Within PBEsol, a sheet of TiSnSe4 is found to have an a of 3.583 angstrom, a lattice parameter b of 6.513 angstrom and a vertical distance between the top and bottom atoms of 3.149 angstrom.

Within PBE, Zr6MnTe2 [P31m] is found to have an a of 7.820 angstrom and a length of lattice vector c of 3.637 angstrom.

Within LDA, Hg_Al (next to 4 P) in orthorhombic ordered AlP0.75As0.25 [Amm2, orthorhombic] (-1.2% biaxial strain in the (001) plane, 1/16 doping) is found to have an a of 3.838 angstrom, a lattice parameter b of 7.675 angstrom, a length of lattice vector c of 11.24 angstrom, an average distance from the impurity site to the 4 nearest atoms of 2.510 angstrom and a relative change in volume per atom of 1.111 %.

orthorhombic Ag2CuAl2 [Immm, orthorhombic] was studied in PBE, where its a equals 2.981 angstrom, its lattice parameter b equals 3.924 angstrom and its length of lattice vector c equals 13.59 angstrom.